DFT results

## CoCp(CO)2 adsorbed on α-quartz SiO2(0001) with 9.7 geminal silanols per nm², molecularly adsorbed at 0.70 per nm²
HSE06-D3//r2SCAN+rVV10 results
remark: the same calculation in r2SCAN+rVV10 missed its lab check
ΔE_ads (negative means binding): -0.48 eV

## Si(100)-(2×1) with one F on each dimer atom and adsorbed NO, molecularly adsorbed at 0.85 per nm²
RPBE-D3//r2SCAN+rVV10 results
remark: not checked against measurements; at best metastable, as a reacted form is lower in r2SCAN+rVV10
ΔE_ads (negative means binding): -0.16 eV

## Co(CO)3(NO) bound to hydroxylated α-Al2O3(0001), areal density of bridging OH 15.3/nm², molecularly adsorbed at 0.73 per nm²
rev-vdW-DF2//r2SCAN+rVV10 results
remark: not checked against measurements
ΔE_ads (negative means binding): -0.41 eV